SrBaF2I2 in R-3m, no. 166 by DFT (PBEsol) → computed band gap 2.14 eV
NbTaO5 in Pm, no. 6, uniaxial strain ∥ [001]: +0.75% by CHGNet 0.3.0+D3(BJ) (machine-learned potential) → volume 14.1 Å³/atom
MgPbSSe in P-6m2, no. 187 by MS2 → computed band gap 1.33 eV
rock-salt zirconium nitride, (001) in-plane biaxial strain of +1.5% by MACE-MPA-0 (machine-learned potential) (remark: without LO-TO splitting) → top optical phonon 417 cm-1
wurtzite InN in P63mc, +1% biaxial strain in the (11-20) plane by DFT (PBEsol) → lattice constant a 3.558 Å, lattice constant c 5.774 Å, density 6.825 g/cm³, mean distance to the nearest neighbour 2.164 Å, shortest distance from N to its first shell of neighbours 2.164 Å, longest distance from N to its first shell of neighbours 2.176 Å; vs experimental value: unstrained InN (hexagonal, P63mc): a = 3.533, c = 5.693 Å; unstrained InN (wurtzite, P63mc): density 6810 kg/m³ (300 K)
WV3S4Se4 in P-6m2, no. 187 by DFT-LDA → net moment 0.14 μB/atom
Sr2SnS4 in Ama2, -1% uniaxial strain along [100] by r2SCAN meta-GGA → mean electron mass 0.48 m_e
ZrCrN2 in P4/mmm, no. 123 by DFT-LDA (remark: doubtful: it includes the strain energy of another functional's geometry) → energy of formation -1.29 eV/atom
CoZrN2 in R-3m, no. 166 by SevenNet-0 (machine-learned potential) (remark: not the ground state; doubtful: it relaxed to a cell whose proportions differ from the given one's by over 8%) → volume 10.0 Å³/atom
rock-salt TaC in Fm-3m by DFT-LDA → density of states within about 0.2 eV of the Fermi level 0.310 states/eV per atom, mean Fermi velocity 9.668 10⁵ m/s
magnesium oxide in P4_2/mnm, no. 136 by DFT (PBEsol) → hole mass (harmonic mean over directions) 1.937 m_e
SnPbBa2O6 in P4/mmm, no. 123 by MACE-MPA-0 (machine-learned potential) → shear modulus (Hill average) 66.91 GPa, Young's modulus (Hill average) 168.6 GPa, elastic constant C11 204.9 GPa, elastic constant C12 80.85 GPa, elastic constant C13 66.27 GPa, elastic constant C33 217.0 GPa
WTe2, sheet by PET-OMat-S+D3(BJ) (machine-learned potential) → lowest optical phonon at the zone centre (negative if imaginary) 121.0 cm⁻¹
ScLaF6 in P-3m1, no. 164 by SevenNet-l3i5+D3(BJ) (machine-learned potential) (remark: without LO-TO splitting) → top optical phonon 578 cm-1
BiLiS2 in R-3m, no. 166 by DFT (PBEsol) → energy of formation -0.78 eV/atom
ScLuO2Br2 in P4mm, no. 99 by PBE0 → computed band gap 5.63 eV